Simulation summary

anisotropic Eliashberg theory in PBEsol run on LaRhSi (space group P213) finished: superconducting temperature by anisotropic Eliashberg theory = 0.0 K [measured: superconducting temperature 4.35 K (cubic)]
r²SCAN+U run on Li2NiMnO4 (space group P2/m) finished: largest atomic moment = 2.63 μB, magnetisation = 0.00 T, lead of parallel spins over the best other order = -34 meV per magnetic atom